r2SCAN run on Ba4Al3Ge5 (P-6m2) finished: unscreened free-electron (Drude) plasma energy = 3.43 eV, smallest principal value of unscreened ħω_p = 1.70 eV, position of the lowest plasmon resonance = 11.40 eV, solar absorptance at zero transmittance = 56 %, light transmittance τv of a 10 nm layer = 32 %, width of the energy range where the principal components of Re ε differ in sign = 0.12 eV